Au migration by the interstitial mechanism in α-quartz SiO2 [P3221] (path: the lowest for long-range travel along one line, charge +1) was studied in DFT (PBEsol) (remark: not checked against measurements), where its migration barrier equals 0.26 eV.